Computed values

| formula | system | method | remark | result |
|---|---|---|---|---|
| amorphous HfO2 and amorphous SiO2 between TiN(001) electrodes with 1.7 more O per nm² | O atom (bonded to 1 Ti at 1.96 Å and 2 Hf at 2.00 to 2.13 Å; 2.7 Å from the defect's centre; 1.9 Å into the amorphous HfO2 from the electrode's outer plane) at interstitial F (1.8 Å into the amorphous HfO2 from the electrode's outer plane) in a stack | PBEsol ΔSCF on r2SCAN geometries | atoms' shifts narrowly missed their lab check; one small model of the interface; includes a wider rearrangement of the stack; the shift's zero is unsure by a few tenths of an eV | O 1s core-level shift relative to the mean binding energy 3 to 5.5 Å from the metal in defect-free amorphous HfO$_2$ -0.83 eV; initial-state part of the O 1s XPS chemical shift, measured from the mean line position 3–5.5 Å away from the metal in amorphous HfO$_2$ with the defect absent -0.48 eV; final-state binding-energy shift ΔE$_{final}$ of O 1s w.r.t. the site average in pristine a-HfO$_2$ at a distance of 3 to 5.5 Å from the metal -0.35 eV |
| cubic zinc-blende AlN with 33.3% of the cations substituted by Sc | unstressed, disorder represented by a single Al$_{32}$Sc$_{16}$N$_{48}$ quasirandom cell | HSE06 on r2SCAN+rVV10 geometries | not checked against measurements | energy above the wurtzite phase 122.6 meV per formula unit |